Compound  Space group  Case  Method  Remark  Result
AgCu5Zn4  P4/mmm  (110) surface, 6.2 Å film  PET-OMAD-S (machine-learned potential)  doubtful: the cells may differ in a second way, such as a distortion that only some of them made, so their differences needn't come from the stated change  specific surface energy 1.30 J/m2
In₂PSb(010) surface  P2₁/m  8.3 Å film  HSE06  -  calculated bandgap energy 0.00 eV
Sc₃ZnGa₃Ge₂(10-10) surface  P-62m  5.9 Å film  PET-OMat-S (machine-learned potential)  -  specific surface energy 0.93 J/m2
RaAg₂SnSe₄(001) surface  I222  8.5 Å film  BEEF-vdW  -  ionisation energy 5.45 eV
Sc7NiBr12  R-3  -  HSE06  doubtful  calculated largest energy gap near the Fermi level 0.998 eV
TlCdInBr6  P312  (11-20) surface, 10.5 Å film  SG4  -  ionisation energy 6.81 eV
Rb2ReCl6  Fm-3m  -  HSE06  not the ground state  calculated largest energy gap near the Fermi level 2.880 eV; calculated electronic gap between occupied and empty levels 2.880 eV; max. atomic spin moment ms 2.133 Bohr magnetons
Ni₈N(111) surface  Fm-3m  12.3 Å film  HSE06  doubtful: the cells may be in different spin or electronic states, so their differences needn't come from the stated change  E_vac − EF 4.44 eV
HfTiSi  P31m  V(Si)× (next to 6 Hf and 3 Ti), 27-atom cell  SCAN+rVV10  -  electronic density of states near the Fermi level (within about 0.4 eV) 0.675 states/eV per atom
Sb₃Se₄  R-3m  two-dimensional crystal, 1 layer  r2SCAN+D3(BJ)  -  E_form -0.13 eV per atom
Pd₃NiSb₈  R-3  -  LDA  -  electronic density of states near the Fermi level (within about 0.4 eV) 0.400 states/eV per atom
La₂CoCuO₆  R-3  -  PBEsol  -  calculated bandgap energy 0.00 eV
alpha-MoB₂(11-20) surface  P6/mmm  6.0 Å film  LDA  doubtful: it includes the strain energy of another functional's geometry  specific surface energy 2.81 J/m2
L12 Fe₃Ga  -  Ag(Fe), 1 in 24  PBEsol  -  electronic density of states near the Fermi level (within about 0.4 eV) 0.656 states/eV per atom; spin polarisation near the Fermi level -26.62 %; total spin moment ms of the cell 52.54 Bohr magnetons; max. atomic spin moment ms 2.402 Bohr magnetons
LaPd₆Te₂  Cm  V(Pd)× (next to 4 La and 8 Pd), 36-atom cell  optB88-vdW  -  electronic density of states near the Fermi level (within about 0.4 eV) 0.513 states/eV per atom
CeAgAs₂(100) surface  P4/nmm  4.0 Å film  r²SCAN  doubtful: it includes the strain energy of another functional's geometry  specific surface energy 1.06 J/m2
Ta₅NbAs₃P₃  P3m1  S(P) (site 1 of 3), 1 in 9  r²SCAN  -  lattice constant a 3.362 Å; lattice constant c 20.30 Å; ⟨dNN⟩ (dopant site, 6-fold coordination) 2.536 Å; per-atom volume change ΔV/V0 -0.189 %
Sc₃Zr(0001) surface  P6₃/mmc  5.1 Å film  HSE06  doubtful: it includes the strain energy of another functional's geometry  specific surface energy 1.34 J/m2
SiO₂  P2₁/c  Ga(Si) (site 3 of 4), 1 in 16  PBEsol  -  total spin moment ms of the cell 1 Bohr magnetons; max. atomic spin moment ms 0.172 Bohr magnetons
Sc₂Se₂Te  Immm  -  SG4  -  average volume per atom 25.6 Å3/atom
SrPuO4  R-3m  Ta substituting for Pu, 25% Ta  PBEsol+U  doubtful  electronic density of states near the Fermi level (within about 0.4 eV) 0.213 states/eV per atom; spin polarisation near the Fermi level 58.64 %
NaLiMnBr₄  I-4  -  PET-OMat-S (machine-learned potential)  -  Voigt–Reuss–Hill shear modulus 2.54 GPa; aggregate Young's modulus Y (VRH) 6.87 GPa; elastic stiffness constant C11 10.42 GPa; elastic stiffness constant C12 5.69 GPa; elastic stiffness constant C13 6.82 GPa; elastic stiffness constant C33 9.05 GPa
TiMnO₄(001) surface  P2/c  7.3 Å film  HSE06  not the ground state  ionisation energy 7.86 eV
Sc₅Pd₄Si₆  Immm  Ag(Pd), 8.33% Ag  r²SCAN  -  lattice constant a 3.985 Å; unit-cell parameter b 9.495 Å; lattice constant c 13.21 Å; ⟨dNN⟩ (dopant site, 11-fold coordination) 2.849 Å; per-atom volume change ΔV/V0 0.389 %